crystal  space group  system  method  remark  top optical phonon [cm⁻¹]
Li2GeSe3  Imm2  -1% biaxial strain in the (001) plane  PET-MAD-S 1.6+D3(BJ) (machine-learned potential)  without LO-TO splitting  391
MgC₂  P4₂/mnm  -  DFT-PBEsol  without LO-TO splitting  1948
MgZn₂Al₃  Cmmm  -  PET-OMat-S (machine-learned potential)  without LO-TO splitting  291
V₂Al  Cmcm  external pressure of 6 GPa  DFT-r2SCAN  without LO-TO splitting  413
InCu2Sn4  R-3m  +2% biaxial strain in the (11-20) plane, other dimensions held  DFT-PBEsol  without LO-TO splitting  145
Y₂ScInO  P4/mmm  -  DFT-PBEsol  without LO-TO splitting  414
Cu₂Al₂SeS₃  C2  +2% [010] uniaxial strain, lateral dimensions fixed  DFT-r2SCAN  without LO-TO splitting  424
Mo₃Cr  Immm  (001) in-plane biaxial strain of +2%  SevenNet-0 (machine-learned potential)  doubtful: it relaxed to a cell whose proportions differ from the given one's by over 8%; without LO-TO splitting  237
InSn₃C₃N  Pm  -  DFT-r2SCAN  without LO-TO splitting  659
Cd2ZnTe3  Cmc21  -  Stillinger-Weber (force field)  without LO-TO splitting  262
GaAl₂AsN₂  P3m1  -  PET-OMat-S (machine-learned potential)  without LO-TO splitting  707
C₂GeSi₇  R3m  -  SevenNet-0 (machine-learned potential)  without LO-TO splitting  702